First-principles data

Formula	Space group	Case	Functional	Result
AuAl	P21/m	(010) surface, 7.0 Å film	PBE	density of states within about 0.4 eV of the Fermi level 0.335 states/eV per atom
(11$\bar{2}$0) B4 magnesium selenide surface	-	t$_{film}$ = 6.3 Å	HSE06@PBE	ionization energy 6.69 eV